{"formula": "CHC(O)O* on Ru(10-15)", "xc": "r2SCAN+rVV10//rev-vdW-DF2", "remark": "the same calculation in rev-vdW-DF2 missed its lab check", "formation energy referenced to gas-phase CH4, H2O and H2 [eV]": 1.82}
{"formula": "phosphosilicate glass with one P to eight Si (modelled as Si32P4O74)", "case": "reaction P-O + NH3 → P-NH2 + H-O of one molecule with one P-O bond, at one 1.58 Å bond picked for a low product, with the attacked P bonded to 4 O, and the leaving O to 1 P and 1 Si at an angle of 147° to the bond", "xc": "PBE0-D3(BJ) on r2SCAN+rVV10 geometries", "remark": "the glass is a bond-switching model", "calculated zone-centre energy gap of the cell prior to the molecule's arrival [eV]": 7.85, "calculated supercell band gap at Γ with the unreacted molecule nearby [eV]": 7.82, "calculated zone-centre energy gap of the cell at the product geometry [eV]": 7.75}
{"formula": "ScGe2", "sg": "Cmcm", "xc": "RPBE", "remark": "not checked against measurements", "ρ₀λ product along a (constant mean free path approximation) [×10⁻¹⁶ Ω m²]": 13.7, "ρ₀λ product along b (constant mean free path approximation) [×10⁻¹⁶ Ω m²]": 17.9, "(ρ₀λ)_c, constant mean free path [×10⁻¹⁶ Ω m²]": 9.74, "orientation-averaged ρ₀λ figure of merit in the constant-mean-free-path approximation [×10⁻¹⁶ Ω m²]": 13.0}
{"formula": "HfZrO4", "sg": "#65", "case": "B substitutional on O (BO), 4j site coordinated to 2 Hf and 1 Zr atoms, average bond length 2.10 Å, growth conditions giving the lowest formation energy, with B and O chemical potentials of -0.18 and -4.2 eV referenced to the elemental phases", "xc": "r2SCAN with HSE06 band edges", "remark": "an unsure finite-size correction; the host itself is unstable; the chemical potentials are unsure; not checked against measurements", "ΔE_f(q = +5) with the Fermi energy at the VBM [eV]": -12.85, "defect formation energy at mid-gap [eV]": 0.39}